Formula  Space group  System  Theory  Remark  Result
LaAuGe  P63mc  r2SCAN structure  r2SCAN + SOC  -  ρ₀λ product along a (constant mean free path approximation) 62.5 ×10⁻¹⁶ Ω m²; ρ₀λ product along c (constant mean free path approximation) 163 ×10⁻¹⁶ Ω m²; resistivity-mean free path product ρλ in the constant-λ approximation (from the orientationally averaged conductivity) 78.7 ×10⁻¹⁶ Ω m²
B-B bond scission in adsorbed B2 to give 2 B* on Rh(111)  -  -  harmonic transition-state theory on rev-vdW-DF2  this method missed its lab check on barriers  log₁₀ of the forward rate constant k<sub>f</sub> (s⁻¹) at 200 °C 6.8; log₁₀ of the forward rate constant k<sub>f</sub> (s⁻¹) at 300 °C 7.9; log₁₀ of the forward rate constant k<sub>f</sub> (s⁻¹) at 400 °C 8.7; log₁₀(k_−1/s⁻¹), reverse step, per site with θ = 1 for each reacting adsorbate, T = 300 °C 7.3
amorphous HfO2 with 6.7 OH per nm²  -  inhibitor layer of acetylacetone (enol) (bound by Hacac + OH* → C5H7O2* + H2O), 1.19 nm² cell  r2SCAN+rVV10  this method missed its lab check on layers' densities and losses; one patch of a glass that a learned potential made  reaction energy per added molecule from 0 to 0.8 per nm² -0.73 eV; reaction energy per added molecule from 0.8 to 1.7 per nm² -0.56 eV; reaction energy per added molecule from 1.7 to 2.5 per nm² -0.67 eV; reaction energy per added molecule from 2.5 to 3.3 per nm² -0.37 eV; reaction energy per added molecule from 3.3 to 4.2 per nm² 0.62 eV
SiMe3F adsorbed on Si(100)-(2×1), with one H on each dimer atom  -  intact molecule, surface coverage 0.85 nm^-2  rev-vdW-DF2//r2SCAN+rVV10  not checked against measurements  E<sub>ads</sub> (negative for stable adsorption) -0.33 eV
tetragonal SrPd<sub>2</sub>Ge<sub>2</sub>  I4/mmm  DFT-r2SCAN optimised crystal structure  DFT (r2SCAN)  -  ρ₀λ product along a (constant mean free path approximation) 10.8 ×10⁻¹⁶ Ω m²; ρ₀λ product along c (constant mean free path approximation) 12.3 ×10⁻¹⁶ Ω m²; resistivity-mean free path product ρλ in the constant-λ approximation (from the orientationally averaged conductivity) 11.3 ×10⁻¹⁶ Ω m²
the transition state for diffusion of B into the stepped Mo(321) surface  -  1.8 B atoms/nm², between its most stable site on the surface and that up to 2.15 Å deep  rev-vdW-DF2  -  maximum host-atom displacement 0.73 Å; host-lattice strain energy 2.69 eV
(101) face of alpha-cristobalite (SiO<sub>2</sub>) bearing 4.9 silicon-bonded CH<sub>3</sub> groups per square nanometer  -  C atom (bonded to 3 H and Al; one of 2 alike) of intact adsorbed AlMe2Cl, surface coverage 0.61 nm⁻²  r2SCAN ΔSCF on r2SCAN+rVV10 geometries  its lab check passed, but had no case like this  C 1s binding energy (referenced to the vacuum level of the adsorbate-free surface, calibrated to one measured line) 288.00 eV
dissociative electron ionisation of an isolated CrO<sub>3</sub> molecule into CrO<sub>2</sub>⁺, atomic oxygen and 2 outgoing electrons  -  -  B2GP-PLYP-D3(BJ)//ωB97X-D3(BJ)  not checked against measurements  E<sub>th</sub> (thermochemical, 0 K) 14.54 eV